Simulation summary

formula  symmetry  case  theory  remark  result  observed
InSbBr6  C2  -  an independent-particle absorption spectrum (r²SCAN+rVV10, shifted to HSE06's gap)  -  theoretical blueshift of the optical absorption onset from the electronic band gap 0.40 eV; Δn at 589 nm 0.057; refractive index at 589 nm 2.34  -
CsErTe2  P63/mmc  -  DFT-HSE06  4f levels left out  theoretical E$_{gap}$ 2.0 eV  -
hexagonal YMn6Ge6  P6/mmm  -  DFT-r2SCAN  -  total magnetic moment per atom 0.0 Bohr magnetons per atom  -
1T-PtSe2  P-3m1  -  r²SCAN+D4, with independent particles  -  film extinction coefficient at 248 nm 1.18; optical constant n of the film at a wavelength of 248 nm 1.99  -
ZrTa$_{3}$N$_{4}$  Pm$\bar{3}$m, #221  wavelength: 633, thickness: 10  DFT-PBEsol  -  yellowness (b*) 5; CIELAB chroma 5; solar absorptance of a flat surface 9 %; daylight transmittance at a film thickness of 10 nm 35 %; hyperbolic window width ΔE 0.00 eV; reflectance difference between polarizations at 633 nm 0 points  -
CuMgInTe$_{3}$  C222$_{1}$, #20  -  DFT-HSE06  -  E$_{f}$ -0.6 eV atom⁻¹  -
paraelectric BaAl$_{2}$O$_{4}$  -  -  DFT-r2SCAN  -  density ρ 4.07 g/cm^3; E$_{hull}$ (compound itself excluded from the hull) -20 meV per atom; crystal binding energy relative to isolated atoms 6.26 eV atom⁻¹  BaAl2O4 (P63): density 3.99 g/cm³
CsMo$_{3}$Se$_{3}$  P6$_{3}$/m, #176  -  r²SCAN+rVV10  -  theoretical E$_{gap}$ 0.0 eV  -
spinel Ni$_{2}$GeO$_{4}$  -  temperature: 600  Boltzmann equation in PET-OMat, on a structure that the potential relaxed and DFT didn't  without scattering by spins  mean phonon thermal conductivity κ$_{ph}$ at 600 K from the Peierls-Boltzmann equation with a learned interatomic potential 12.94 W/(m K); lattice contribution to the thermal conductivity at 600 K, maximum over all directions (Boltzmann transport, machine-learnt potential) 12.94 W/(m K); LTC in the most thermally resistive direction at 600 K from the phonon Boltzmann equation with MLIP force constants 12.94 W/(m K); max/min LTC anisotropy at 600 K (MLIP-BTE) 1.00; mean phonon thermal conductivity κ$_{ph}$ at 600 K for isotopically pure material (Boltzmann transport, machine-learned force field) 13.11 W/(m K); lattice contribution to the a-axis thermal conductivity at 600 K (MLFF + BTE) 12.94 W/(m K)  -
MoCr2B4  Immm  -  time-dependent r²SCAN  -  energy loss at the strongest EEL peak by time-dependent density functional theory 25.5 eV  -
ordered inverse spinel Mg$_{2}$TiO$_{4}$  -  -  DFT-HSE06  -  theoretical direct band gap 5.24 eV  -
Cs2AgInCl6 double perovskite  Fm-3m  -  HSE06, on the structure from r²SCAN  -  ion-clamped dielectric constant from the HSE06 hybrid functional 3.21  -
hexagonal Fe$_{3}$Sn  -  -  DFT-r2SCAN  -  shear modulus G 51 GPa; elastic modulus (E) 134 GPa  -
Ti$_{2}$WPd  Fm$\bar{3}$m, #225  -  DFT-r2SCAN  -  E$_{f}$ -0.3 eV atom⁻¹  -
Ti$_{5}$NbMn$_{4}$  P4/mmm, #123  -  r²SCAN, from the optical spectrum  -  intraband plasma frequency 4.30 eV  -
Cs3Mo2Br9  P63/mmc  -  r²SCAN+U+rVV10  -  total magnetic moment per atom 0.0 Bohr magnetons per atom  -